* rutile GeO2 [P42/mnm], Al on Ge's site: hybrid DFT (HSE06) (remark: not checked against measurements) emission linewidth at 300 K for electron capture by the 0 charge state 0.73 eV
* the gas-phase dissociation TiCl3(NEt2)⁻ → TiCl3 + NEt2⁻: ωB97M-V//ωB97X-D3(BJ) (remark: not checked against measurements) 0 K dissociation energy 4.55 eV
* wurtzite AlN with Sc on 33.3% of the cation sites, with the dopants filling whole columns along c, stress-free, Al32Sc16N48 cell, lowest unconstrained path found for polarization reversal in 48 formula units: HSE06 on r2SCAN+rVV10 geometries calculated band gap (at the transition state) 3.93 eV
* methylated a-SiO₂ (SiOCH model) with 2.8 Si-CH₃ and 1.4 OH per nm², reaction Ru(tmm)(CO)3 → Ru(tmm)(CO)2* + CO (Ru(tmm)(CO)3 = tricarbonyl(trimethylenemethane)ruthenium) at a full inhibitor layer of (dimethylamino)trimethylsilane (bound by SiMe3(NMe2) + H* → SiC3H9* + C2H7N; 0.7 per nm²), 1.45 nm² cell, gas at 10 Pa: transition-state theory on HSE06-D3(BJ)//r2SCAN+rVV10 (remark: not checked against measurements; one patch of a glass that a learned potential made; the slab may have a lower form; with estimated vibrations) Arrhenius activation energy for reaction from the adsorbed state (250 °C) 1.90 eV, log10 of the first-order rate constant for reaction of the adsorbed species, in s⁻¹, at 250 °C -5.3, log10 of the rate constant of the reverse reaction in s⁻¹ at 250 °C 10.2, −kB d ln k_des/d(1/T) of the gaseous product at 250 °C 0.23 eV, log10(k_des/s⁻¹) of the gaseous product at 250 °C 11.8, log10 of the reaction probability per impingement at T = 250 °C -17.9
* amorphous InGaZnO4 (cooled at 3 K/ps), In atom (neighbours O at 2.10, 2.11, 2.15, 2.18, 2.19 and 2.26 Å; nearest metal Ga at 2.98 Å), defect-free, quenched sample 7: LAK ΔSCF on r2SCAN geometries (remark: not checked against measurements; a learned potential made the glass) In 3d XPS binding energy shift vs. the mean over In atoms in the defect-free film -0.64 eV
* p(2×2) asymmetric-dimer reconstruction of clean Si(100), surface Si atom (bonded to 3 Si, and to N of the adsorbate; 0.4 Å below the adsorbate-free surface's top heavy atom) beside intact adsorbed tBuNH2, coverage 0.85 per nm²: r2SCAN+rVV10 shortest Si–Si bond length 2.36 angstrom, max. Si-Si bond distance 2.43 angstrom, substrate–adsorbate bond distance d(Si–N) 1.95 angstrom
* water-solvated [MoO₂(C₃H₃O₄)₂(H₂O)] complex, distorted octahedral, singlet, ligand bound by 3 carboxyl O, protonated at carboxyl O ×2; ligand, in any protonation state: malonate: B3LYP-D4/C-PCM with no outer waters min. Mo–O bond length (ligand carboxyl O) 1.968 angstrom, greatest interatomic distance between molybdenum and a carboxyl oxygen bonded to it 2.323 angstrom, bond distance between molybdenum and the oxo oxygen 1.693 angstrom, Mo–OH2 bond length 2.291 angstrom
* zinc blende aluminum antimonide, arsenic interstitial (Asᵢ): DD-RSH-CAM (remark: a lower state may be missing; this method missed its lab check) highest stable defect charge state 1 e, lowest stable charge state q -1 e
* wurtzite ZnO [P63mc], Ni on Zn's site, charge +1, 3 unpaired electrons: DFT (PBEsol) d(Ni–O) for the 4 closest O atoms 1.89 angstrom, radial force constant kr between Ni and each of its 4 nearest O neighbours 7.4 eV/Å²
* gaseous chlorine trifluoride (ClF3), F atom (bonded to Cl; F-Cl 1.61 Å), isolated molecule: r2SCAN ΔSCF on r2SCAN+rVV10 geometries F 1s binding energy (referenced to the vacuum level, calibrated to one measured line) 694.77 eV, ΔBE(F 1s) vs. F bonded to H in HF(g) 0.46 eV, F 1s XPS shift due to initial-state effects, relative to H-bound F in HF vapor 2.77 eV, final-state relaxation contribution to the F 1s chemical shift from fluorine bonded to hydrogen in the free HF molecule -2.31 eV
* gas-phase reaction Li(OMe) → LiH + HCHO: ωB97M(2)//PBE0-D3(BJ) (remark: not checked against measurements; the saddle lies below the separated products) ΔH^‡(298 K), single step 164.7 kJ/mol
* MoO₂Br₂(ads) → MoO₂Br(ads) + Br(ads) on Mo(110) at a H precoverage of 10.7 nm⁻², 1.12 nm² cell: r2SCAN+rVV10//rev-vdW-DF2 (remark: the same calculation in rev-vdW-DF2 missed its lab check on clean surfaces' barriers; the layer rearranges into a higher form than its reference, and a lower one may exist) energy of the activated complex relative to the reactant in the gas phase -4.71 eV, transition-state energy relative to that on the clean surface, both referenced to the gas phase 1.04 eV
* the reaction SiH4* → SiH3* + H* on Ru(0001) precovered with 11.8 Si per nm², 1.02 nm² cell: RPBE//rev-vdW-DF2 (remark: not checked against measurements; an adsorbed state may be short-lived; the surface itself rearranges; the layer rearranges into a lower form than its reference; the layer has a lower arrangement that the search missed) reaction energy with each species adsorbed separately -1.39 eV
* a-Al₂O₃ (7.2 OH/nm²), reaction BuNH2 → C4H10N* + H* (by N-H scission; BuNH2 = butylamine), 1.11 nm² cell: ωB97M-V//r2SCAN+rVV10 (remark: not checked against measurements; one patch of a glass that a learned potential made; the slab has a lower form) reaction energy before product desorption, relative to the separated reactants -0.41 eV
* beta-Si3N4 [P63/m], Fe on Si's site, charge 0, spin 2, about Cs symmetry, nucleus: Fe with 4 N at 1.81 to 1.86 Å, part of the defect and with the most spin: hybrid DFT (HSE06) (remark: the ground state is unsure) spin-up minus spin-down electron count in the atom's Voronoi cell 3.510 electrons, PAW-sphere s spin population of the atom 0.016 electrons, p-projected spin magnetization within the atom's PAW sphere 0.077 electrons, d-orbital spin population in the atom's PAW sphere 3.350 electrons
* amorphous InGaO_x (In/Ga = 1/1), O atom (bonded to 3 In and 1 Ga; 2.99 Å from the defect) at an O vacancy (charge +2; the missing O was bonded to 1 In and 2 Ga; nearest metals Ga at 1.8 Å, In at 2.3 Å, Ga at 2.7 Å, Ga at 2.8 Å and In at 3.2 Å): HSE06 on r2SCAN geometries (remark: such values missed their lab check; a learned potential made the glass; includes a lasting rearrangement of the glass) nuclear quadrupole coupling constant C_Q of ¹⁷O 2.29 MHz
* N on O's site in amorphous In-Ga-Zn oxide (In:Ga:Zn = 2:1:2), at an O site originally bonded to Ga at 1.82 Å, Ga at 1.85 Å, Zn at 1.98 Å: DFT (r2SCAN) (remark: a learned potential made the glass; not checked against measurements, and a related check on crystals missed; one site in one model) V_O filling energy per ½N₂ (charge 0 vacant, -1 occupied, εF at the CBM, negative if energy is released) 0.35 eV, V_O filling energy per ½N₂ (charge +2 vacant, -1 occupied, εF at the CBM, negative if energy is released) 1.15 eV
* near-interface regular oxygen atom, a-Al₂O₃ on a-InGa₃Zn₂O₈, 1.6 Å into the amorphous InGa3Zn2O8 from interface 2, total charge +1, reaction: O-H → H on another O, sought towards the channel's middle: HISS (remark: one path at one site in one model; not checked against measurements) activation barrier in the forward direction 0.69 eV
* Sc atom dissolved interstitially in amorphous Al₂O₃, charge +3, mean over cells: DFT (r2SCAN) (remark: a learned potential made the glass) Sc Bader charge, initial configuration of migration 2.12 e, total spin moment at the initial state (IS) of the hop 0 μ_B, Sc nearest-neighbor distance before migration 1.99 angstrom, network deformation energy of the glass in the initial configuration of the diffusion hop 5.65 eV
* Ni + Mo system (two neutral atoms in free space), lowest electronic state found, head-on collision, by centre-of-mass energy: scalar-relativistic MP2 (remark: not checked against measurements; far from CCSD(T), as second order isn't enough) internuclear separation at closest approach for E = 10 eV 1.406 angstrom
* monoclinic hafnium oxide, indium-for-hafnium substitution (In_{Hf}), net spin 1 μB at charge 0 and 0 μB at charge -1: hybrid DFT (HSE06) (remark: the same atoms are lower as another defect; the host also self-traps holes; from an extrapolated curve; such barriers missed their lab check, and real ones can be far lower) classical activation energy for hole capture at charge -1, from the CC diagram 0.07 eV, ΔEb for h⁺ capture (Marcus), initial charge state -1 0.10 eV
* perovskite SrTiO3 with 1 Ba for Sr in 4 formula units, (110) film clamped to the lattice of SrRuO3, space group Pmm2, pseudocubic axes a ≤ b, single domain at 0 K and fixed strain: DFT (LDA) (remark: the same calculation in r2SCAN+rVV10 missed its lab check; functionals disagree over twofold along one direction; functionals give different space groups; for one orientation of the dopants; the cell is polar, so this may be a frozen ferroelectric's response; omits the quantum motion that keeps real SrTiO3 non-polar) smallest eigenvalue of the static dielectric tensor 266, second-largest eigenvalue of the total (electronic + ionic) dielectric tensor 409, largest principal component of the total (electronic + ionic) static dielectric tensor 620
* bare Cu(111) vs. methylated a-SiO₂ as a SiOCH model (2.8 nm⁻² Si-CH₃, 1.4 nm⁻² OH), initial uptake of RuO4 after the inhibitor 1-hexyne (100 Pa; a layer with a one-molecule gap in each cell wherever it stays), precursor at 10 Pa: transition-state theory on r2SCAN+rVV10 (no better than guessing on published processes) (remark: this method missed its lab check on sticking probabilities; first steps on ideal surfaces, not a film's selectivity; one patch of a glass that a learned potential made; the slab may have a lower form; this approach missed its lab check on selectivity; uptake on Cu(111) may be too high; uptake on SiOCH may be too low) base-10 logarithm of the uptake rate on Cu(111) relative to SiOCH at 250 °C 11.5, base-10 logarithm of the uptake rate on Cu(111) relative to SiOCH at 350 °C 10.2
* SiCl₃I* → SiCl₂I* + Cl* on the Si-terminated tetragonal MoSi₂(112) surface: RPBE//rev-vdW-DF2 energy of the activated complex relative to the reactant in the gas phase 1.01 eV